DFT results

Calculations on the transformation of surface-bound Ti(NH$_{2}$)Cl$_{4}$ into surface-bound Ti(HCl)(NH)Cl$_{3}$ on the nitrogen/titanium-terminated (100) face of TiN with rev-vdW-DF2 (remark: this method missed its lab check) yield an E$_{a}$ from the adsorbed reactant of 1.37 eV.

Calculations on the reaction Ni(CO)4* → Ni(CO)3* + CO* on Ni/Si-terminated NiSi(111) with optB88-vdW//rev-vdW-DF2 (remark: the same calculation in rev-vdW-DF2 missed its lab check) yield an E$_{a}$ from the adsorbed reactant of 0.26 eV and an apparent activation energy relative to the gas-phase reactant of -0.82 eV.

Calculations on the elementary step *Al(CH$_{3}$CH(CH$_{3}$)O)I → *Al(CH$_{3}$CH(CH$_{3}$)O) + *I on the Al termination of Al$_{3}$Ti(110) with RPBE//rev-vdW-DF2 (remark: the top lies below the separated reactants or products) yield an E$_{a}$ from the adsorbed reactant of 0.52 eV.

Calculations on the reaction RuCp2* → Ru(Cp)* + (Cp)* on Ru(0001) precovered with 7.5 H per nm² (surface cell area 1.59 nm²) with optB88-vdW//rev-vdW-DF2 (remark: the same calculation in rev-vdW-DF2 missed its lab check on clean surfaces' barriers; DFT didn't follow the whole path) yield an E$_{a}$ from the adsorbed reactant of 1.47 eV and an apparent activation energy relative to the gas-phase reactant of 0.45 eV.

With rev-vdW-DF2, we obtain for the reaction SiF3* → SiF2* + F* on Si/Ti-terminated C54-TiSi2(131) (axes a < b < c) (remark: this method missed its lab check) an E$_{a}$ from the adsorbed reactant of 0.12 eV.

With optB88-vdW//rev-vdW-DF2, we obtain for the reaction Al(dmap)I2* → AlI2* + dmap* on Al-terminated θ-CuAl2(001) (dmap: 1-dimethylamino-2-propoxide) (remark: the same calculation in rev-vdW-DF2 missed its lab check; DFT didn't follow the whole path) an E$_{a}$ from the adsorbed reactant of 1.20 eV and an apparent activation energy relative to the gas-phase reactant of -1.07 eV.

With optB88-vdW//rev-vdW-DF2, we obtain for Al(CH$_{3}$CH(CH$_{2}$)CH$_{3}$)F* → AlF* + CH$_{3}$CH(CH$_{2}$)CH$_{3}$* on the Al-terminated RuAl(100) surface (remark: the same calculation in rev-vdW-DF2 missed its lab check) an E$_{a}$ from the adsorbed reactant of 0.80 eV.

With r2SCAN+rVV10//rev-vdW-DF2, we obtain for the Rh(211) surface reaction cyclo[C(CCO)CCHCHCH](ad) → cyclo[C(C)CCHCHCH](ad) + CO(ad) (remark: the same calculation in rev-vdW-DF2 missed its lab check; the slab's lower magnetic state isn't used) an E$_{a}$ from the adsorbed reactant of 0.37 eV.

With rev-vdW-DF2, we obtain for the reaction Mo(cyclo[C(CHCH3)CHCHCHCHCH])(PhEt)* → Mo(PhEt)* + cyclo[C(CHCH3)CHCHCHCHCH]* on Mo(321) (PhEt: ethylbenzene) (remark: this method missed its lab check; close to its periodic image, so may depend on the cell's size; only an estimate, as no saddle converged) an E$_{a}$ from the adsorbed reactant of 1.87 eV.

Calculations on the dissociation step *SiF(CH$_{3}$)$_{2}$ → *SiFCH$_{3}$ + *CH$_{3}$ on the (111) facet of Ir with RPBE//rev-vdW-DF2 yield an E$_{a}$ from the adsorbed reactant of 0.46 eV.

Calculations on the H-transfer step from adsorbed CH$_{3}$CHCH$_{2}$ to the Cu(111) surface, CH$_{3}$CHCH$_{2}$* → CH$_{3}$CCH$_{2}$* + H* with optB88-vdW//rev-vdW-DF2 (remark: the same calculation in rev-vdW-DF2 missed its lab check) yield an E$_{a}$ from the adsorbed reactant of 1.46 eV and an apparent activation energy relative to the gas-phase reactant of 0.99 eV.

With optB88-vdW//rev-vdW-DF2, we obtain for decomposition of surface-bound SiH$_{2}$ to SiH* and H* on Ru/Si-terminated CsCl-type RuSi (110) (remark: the same calculation in rev-vdW-DF2 missed its lab check) an E$_{a}$ from the adsorbed reactant of 0.55 eV.

Calculations on the reaction Me-amd* → CH3NC(CH3)NCH2* + H* on Al/Sc-terminated Al3Sc(111) (Me-amd: N,N'-dimethylacetamidinate) with r2SCAN+rVV10//rev-vdW-DF2 (remark: the same calculation in rev-vdW-DF2 missed its lab check) yield an E$_{a}$ from the adsorbed reactant of 1.08 eV.

With r2SCAN+rVV10//rev-vdW-DF2, we obtain for the reaction C2H4* → 2 CH2* on Si-terminated IrSi(011) (axes b < a < c) (remark: the same calculation in rev-vdW-DF2 missed its lab check) an E$_{a}$ from the adsorbed reactant of 1.63 eV and an apparent activation energy relative to the gas-phase reactant of 0.19 eV.

Calculations on SiIOH* → OH* + SiI* on hex. MoSi$_{2}$(10-11) (Si-term.) with r2SCAN+rVV10//rev-vdW-DF2 (remark: the same calculation in rev-vdW-DF2 missed its lab check) yield an E$_{a}$ from the adsorbed reactant of 0.21 eV.

Calculations on SiClCH₃(ads) → SiCH₃(ads) + Cl(ads) on Si-terminated tetragonal WSi₂(112) with rev-vdW-DF2 (remark: this method missed its lab check) yield an E$_{a}$ from the adsorbed reactant of 0.30 eV.